DFT results

formula & symmetry & system & theory & remark & mean phonon-defect scattering rate from the force-constant change alone (0.5 THz) [ns⁻¹] & mean phonon-defect scattering rate from the force-constant change alone (1 THz) [ns⁻¹] & mean phonon-defect scattering rate from the force-constant change alone (1.5 THz) [ns⁻¹] & mean phonon-defect scattering rate from the force-constant change alone (2 THz) [ns⁻¹] \\
\hline
zinc-blende InAs & F-43m & Bi on As's site, neutral, 1e20 defects/cm³ & PBEsol (partly with r2SCAN force constants) + T-matrix and Boltzmann transport & the same calculation in r2SCAN missed its lab check; the host's gap nearly or wholly closes in this functional & 0.027 & 2.2 & 35 & 27 \\